First-principles data

FeRuF₆ (space group R-3, no. 148) by r²SCAN+U => density ρ 4.53 g/cm³, energy relative to competing phases 22 meV atom⁻¹
V2MoCl7 (space group C2/m) by r²SCAN+U+rVV10 => density ρ 3.28 g/cm³, energy relative to competing phases 80 meV atom⁻¹
Ba4CoTaO8 (space group Cmmm) by r²SCAN+U => density ρ 6.87 g/cm³, energy relative to competing phases -26 meV atom⁻¹
MgZn₂P₂ (space group P4₂/nmc, no. 137) by LAK => density ρ 3.65 g/cm³, energy relative to competing phases 1 meV atom⁻¹
CeNb₂O₆ (space group Cmmm, no. 65) by r²SCAN+U => density ρ 5.67 g/cm³, energy relative to competing phases 35 meV atom⁻¹, electronic DOS g(E_F) 0.15 per eV per atom
Cs₃AgTeSe (space group R3c, no. 161) by r2SCAN meta-GGA => density ρ 4.01 g/cm³, energy relative to competing phases -15 meV atom⁻¹, atomization energy per atom 2.66 eV per atom
Rb₂Ni₃Te₄ (space group Fmmm, no. 69) by GGA-PBE => density ρ 5.13 g/cm³, energy relative to competing phases 17 meV atom⁻¹, atomization energy per atom 3.28 eV per atom
LaNiRuP2 (space group I-4m2) by r2SCAN meta-GGA => density ρ 7.00 g/cm³, energy relative to competing phases 67 meV atom⁻¹, atomization energy per atom 5.38 eV per atom, electronic DOS g(E_F) 0.67 per eV per atom
La5Bi3Br (space group P63/mcm) by r2SCAN meta-GGA => density ρ 8.11 g/cm³, energy relative to competing phases -41 meV atom⁻¹, atomization energy per atom 4.37 eV per atom, electronic DOS g(E_F) 0.63 per eV per atom
UOsIrSi₂ (space group P4/nmm, no. 129) by r2SCAN meta-GGA => density ρ 13.52 g/cm³, energy relative to competing phases 28 meV atom⁻¹, atomization energy per atom 6.83 eV per atom, electronic DOS g(E_F) 0.47 per eV per atom
MnCoNi2 (space group I4/mmm) by r2SCAN meta-GGA => density ρ 8.44 g/cm³, energy relative to competing phases 81 meV atom⁻¹, atomization energy per atom 4.41 eV per atom, electronic DOS g(E_F) 0.66 per eV per atom
LaScSi (space group I4/mmm, no. 139) by GGA-PBE => density ρ 4.62 g/cm³, energy relative to competing phases 6 meV atom⁻¹, atomization energy per atom 4.92 eV per atom, electronic DOS g(E_F) 1.18 per eV per atom
MnCl₂·2H₂O (space group C2/m, no. 12) by r²SCAN+U+rVV10 => density ρ 2.36 g/cm³, energy relative to competing phases -6 meV atom⁻¹; vs experimental value: density = 2.259 g/cm³ (298 K, X-ray diffraction)
BaCa₂P₂ (space group P-3m1, no. 164) by r²SCAN+rVV10 => density ρ 3.04 g/cm³, energy relative to competing phases -37 meV atom⁻¹, atomization energy per atom 4.11 eV per atom
Cs₂CoMnF₆ (space group I4/mmm, no. 139) by r²SCAN+rVV10 => density ρ 5.37 g/cm³, energy relative to competing phases 16 meV atom⁻¹, atomization energy per atom 4.34 eV per atom
Ca₄Gd₃At₁₇ (space group P1, no. 1) by r2SCAN meta-GGA => density ρ 5.77 g/cm³, energy relative to competing phases 54 meV atom⁻¹
PbThO₃ (space group P4/nmm, no. 129) by r2SCAN meta-GGA => density ρ 9.37 g/cm³, atomization energy per atom 6.45 eV per atom
RbCr₂F₆ (space group P2/m, no. 10) by r²SCAN+U => density ρ 3.89 g/cm³, energy relative to competing phases 12 meV atom⁻¹, electronic DOS g(E_F) 0.07 per eV per atom
C2N4TeS (space group P21/m) by r²SCAN+D4 => density ρ 3.16 g/cm³, energy relative to competing phases 438 meV atom⁻¹
RbAl(SeO4)2 (space group C2/m) by r2SCAN meta-GGA => density ρ 3.40 g/cm³, energy relative to competing phases 89 meV atom⁻¹, atomization energy per atom 4.09 eV per atom
MgCu4Sn-type NdMgNi₄ by GGA-PBE => density ρ 7.49 g/cm³, energy relative to competing phases -44 meV atom⁻¹, electronic DOS g(E_F) 0.89 per eV per atom
NaTlTa₂O₆ (space group R-3, no. 148) by r2SCAN meta-GGA => density ρ 7.43 g/cm³, energy relative to competing phases 26 meV atom⁻¹, atomization energy per atom 6.27 eV per atom
Na₂Mn₃S₄ (space group Ibam, no. 72) by r²SCAN+rVV10 => density ρ 3.00 g/cm³, atomization energy per atom 3.92 eV per atom
MnAs2O4 (space group P42/mbc) by r²SCAN+U => density ρ 4.20 g/cm³